crystal, system, method, remark, thermochemical onset at 0 K [eV]
gas-phase dissociative electron attachment e⁻ + YCl2(SMe) → YCl2⁻ + SMe, -, PBE0-D3(BJ)//ωB97X-D3(BJ), not checked against measurements, 2.33
the gas-phase dissociative electron attachment e⁻ + GaCl(NMe3) → Ga(NMe3) + Cl⁻, -, B2GP-PLYP-D3(BJ)//ωB97X-D3(BJ), not checked against measurements, 1.30
the gas-phase dissociative ionization e⁻ + TaF5(OMe2) → TaF4(OMe2)⁺ + F + 2 e⁻, -, B2GP-PLYP-D3(BJ)//ωB97X-D3(BJ), not checked against measurements, 12.53
gas-phase ion-pair dissociation e⁻ + TaOCl2 → TaCl2⁺ + O⁻ + e⁻, -, B2GP-PLYP-D3(BJ)//ωB97X-D3(BJ), not checked against measurements, 14.60
gas-phase dissociative ionization e⁻ + IrCp(CNMe) → IrCp⁺ + CNMe + 2 e⁻, CNMe: methyl isocyanide, PBE0-D3(BJ)//ωB97X-D3(BJ), not checked against measurements; a ground state's spin is unsure, 9.54
gas-phase dissociative electron attachment e⁻ + HfCp(NMe2)3 → HfCp(NMe2)2⁻ + NMe2, -, ωB97M-V//ωB97X-D3(BJ), not checked against measurements, 3.94
gas-phase dissociative electron attachment e⁻ + SiMe(NCO) → Si(NCO) + CH3⁻, -, PBE0-D3(BJ)//ωB97X-D3(BJ), not checked against measurements, 3.09
O⁻ production by DEA to gas-phase ClNO with NCl as the neutral fragment, -, PBE0-D3(BJ)//ωB97X-D3(BJ), not checked against measurements, 3.81
gas-phase dissociative electron attachment e⁻ + SeMe(SMe) → SeMe + SMe⁻, -, r²SCAN-D4//ωB97X-D3(BJ), not checked against measurements, 0.64
"dissociative electron ionisation of an isolated ZrBr molecule (products: Zr, Br⁺, 2 e⁻)", -, PBE0-D3(BJ)//ωB97X-D3(BJ), "not checked against measurements; includes a large, rough spin-orbit shift; a ground state's spin is unsure; an atom's spin-orbit lowering may be too small", 16.13
dissociative electron capture by gaseous CHBrI to give CBrI⁻ and atomic hydrogen, -, ωB97M-V//ωB97X-D3(BJ), not checked against measurements, 1.77
F⁻ production by DEA to gas-phase SnFCl3 with SnCl3 as the neutral fragment, -, B2GP-PLYP-D3(BJ)//ωB97X-D3(BJ), not checked against measurements, 1.18
the gas-phase dissociative ionization e⁻ + CHF2CF2CH2F → CHF2CF2CHF + H⁺ + 2 e⁻, "parent molecule: 1,1,2,2,3-pentafluoropropane", r²SCAN-D4//ωB97X-D3(BJ), -, 17.65
"dissociative attachment (e + RuCl → Ru + Cl⁻, gas phase)", -, B2GP-PLYP-D3(BJ)//ωB97X-D3(BJ), "not checked against measurements; includes a large, rough spin-orbit shift; an atom's spin-orbit lowering may be too small", 0.16
the gas-phase dissociative ionization e⁻ + SiF2Br2 → SiF2Br⁺ + Br + 2 e⁻, -, PBE0-D3(BJ)//ωB97X-D3(BJ), not checked against measurements, 12.50
gas-phase dissociative electron attachment e⁻ + NtBu → tBu⁻ + N, parent molecule: tert-butylnitrene, r²SCAN-D4//ωB97X-D3(BJ), not checked against measurements, 3.18
gas-phase dissociative electron attachment e⁻ + C6H5Br → Ph⁻ + Br, parent molecule: bromobenzene, CCSD(T)//ωB97X-D3(BJ), not checked against measurements, 2.36
gas-phase ion-pair formation e⁻ + Ir(Me-amd)(cod) → Ir(cod)⁺ + Me-amd⁻ + e⁻, "Me-amd: N,N'-dimethylacetamidinato, cod: 1,5-cyclooctadiene", r²SCAN-D4//ωB97X-D3(BJ), not checked against measurements, 8.92
gas-phase dissociative ionization e⁻ + SnMe(SiH3) → Sn(SiH3)⁺ + CH3 + 2 e⁻, -, B2GP-PLYP-D3(BJ)//ωB97X-D3(BJ), not checked against measurements, 9.33
F⁻ production by DEA to gas-phase TiF3 with TiF2 as the neutral fragment, -, CCSD(T)//ωB97X-D3(BJ), not checked against measurements, 3.13
gas-phase dissociative electron attachment e⁻ + Cu(OtBu) → Cu⁻ + OtBu, -, B2GP-PLYP-D3(BJ)//ωB97X-D3(BJ), not checked against measurements, 1.65
gas-phase electron-impact dissociative ionization e + SiH(NH2) → Si(NH2)⁺ + H + 2e, -, r²SCAN-D4//ωB97X-D3(BJ), not checked against measurements, 10.08
gas-phase dissociative ionization e⁻ + SiMe(NHMe) → SiMe + NHMe⁺ (rearranged) + 2 e⁻, -, B2GP-PLYP-D3(BJ)//ωB97X-D3(BJ), not checked against measurements, 10.24
Cr–O bond scission on electron attachment to gas-phase CrO giving Cr⁻ and neutral O, -, ωB97M-V//ωB97X-D3(BJ), not checked against measurements, 3.65
dissociative electron capture by gaseous GeCl3(OAc) to give GeCl2(OAc)⁻ and atomic chlorine, -, r²SCAN-D4//ωB97X-D3(BJ), not checked against measurements, 0.11
I⁺ fragment ion production via e⁻ + RuI(CO)3 → Ru(CO)3 + I⁺ + 2e⁻ in the gas phase, -, r²SCAN-D4//ωB97X-D3(BJ), "not checked against measurements; includes a large, rough spin-orbit shift", 12.86
gas-phase dissociative ionization e⁻ + Ir(Me-amd)(C2H4)2 → Ir(Me-amd)(C2H4) + C2H4⁺ + 2 e⁻, "Me-amd: N,N'-dimethylacetamidinato", ωB97M-V//ωB97X-D3(BJ), not checked against measurements, 12.28
gas-phase dissociative electron attachment e⁻ + MoCp2Cl2 → MoCpCl2⁻ + Cp, -, r²SCAN-D4//ωB97X-D3(BJ), not checked against measurements, 0.72
I⁻ production by DEA to gas-phase CCl2BrI with CCl2Br as the neutral fragment, -, r²SCAN-D4//ωB97X-D3(BJ), not checked against measurements, -1.58
gas-phase ion-pair formation e⁻ + LaEtCl2 → LaEtCl⁺ + Cl⁻ + e⁻, -, CCSD(T)//ωB97X-D3(BJ), not checked against measurements, 7.08
OAc⁻ + Al(OAc)2 fragmentation channel in DEA to gaseous Al(OAc)3, -, r²SCAN-D4//ωB97X-D3(BJ), not checked against measurements, 2.73
H⁺ fragment ion production via e⁻ + YH2(NH2) → YH(NH2) + H⁺ + 2e⁻ in the gas phase, -, B2GP-PLYP-D3(BJ)//ωB97X-D3(BJ), not checked against measurements, 16.54